single Al adatom at an A step (with a square microfacet) of Zr(0001) by PBEsol (remark: the same calculation in r2SCAN+rVV10 missed its lab check on metal adatoms) -> adsorption energy at the base of the step, with respect to an isolated atom (negative means binding) -4.457 eV
Hf adatom at a close-packed W(110) step by r²SCAN+rVV10 (remark: this method missed its lab check on metal adatoms; the slab's magnetism may be an artefact) -> adsorption energy at the base of the step, with respect to an isolated atom (negative means binding) -7.593 eV
a single Re adatom at a B step (with a triangular microfacet) of Re(0001) by RPBE (remark: the same calculation in r2SCAN+rVV10 missed its lab check on metal adatoms) -> adsorption energy at the base of the step, with respect to an isolated atom (negative means binding) -6.227 eV
single Fe adatom at an A step (with a square microfacet) of Rh(111) by RPBE (remark: the same calculation in r2SCAN+rVV10 missed its lab check on metal adatoms) -> adsorption energy at the base of the step, with respect to an isolated atom (negative means binding) -4.439 eV
a single Ta adatom at an A step (with a square microfacet) of Ti(0001) by RPBE (remark: the same calculation in r2SCAN+rVV10 missed its lab check on metal adatoms; the adatom is metastable, as it's lower once it enters or rearranges the surface) -> adsorption energy at the base of the step, with respect to an isolated atom (negative means binding) -6.361 eV
single Co adatom at an A step (with a square microfacet) of Pt(111) by PBEsol (remark: the same calculation in r2SCAN+rVV10 missed its lab check on metal adatoms) -> adsorption energy at the base of the step, with respect to an isolated atom (negative means binding) -5.456 eV